Formula; Symmetry; Method; Remark; Net magnetic moment [μB/atom]
Sn3(BO3)4; R-3; r2SCAN+rVV10; -; 0.00
MgNi2O3; R3m; r2SCAN+U; -; 0.00
MoCrB2; I41md; LDA; -; 0.00
Ca7Pt3; P63mc; r²SCAN; -; 0.00
Cu6MnTiSb6F42; R-3; r²SCAN; the magnetic order is undecided; 0.09
AcRuGe3; Pm-3n; r²SCAN; -; 0.00
Y15Al4N12; P63/m; r²SCAN; -; 0.00
BaY2O4 (barium yttrium oxide); Pmmn; r2SCAN+rVV10; -; 0.00
SrTbIr4; R-3m; r²SCAN; 4f moments left out; 0.06
ScMoCo2SiAs; Pmn21; r2SCAN+rVV10; the magnetic order is undecided; 0.00
LuV31C31H; Cm; r²SCAN; -; 0.00
NiPd5; P4/nmm; r²SCAN; -; 0.45
Ca8As2S5; Cmc21; r²SCAN; -; 0.00
SrLa15Ni8O24F16; P1; r2SCAN+U; the magnetic order is undecided; 0.11
Na2Ge(OH)6; R-3; r2SCAN+rVV10; -; 0.00
SrNi2Zn3; P4/nmm; r2SCAN+rVV10; -; 0.00
Ca4HfN4; P-1; r²SCAN; -; 0.00
YHf2Zr10C8O8; R-3m; r²SCAN; -; 0.00
PbAlVO5; P31; r2SCAN+rVV10; -; 0.00
Ba3LaPd4; P21/m; r²SCAN; -; 0.00
HfRu8Si7; R3; r²SCAN; -; 0.00
ordered Sr2Zr0.5Ti0.5GeO6; P3221; r²SCAN; -; 0.00
LiBiCl4; P21/c; r²SCAN; -; 0.00
K3Hf4Ta2N9; C2/m; r²SCAN; -; 0.00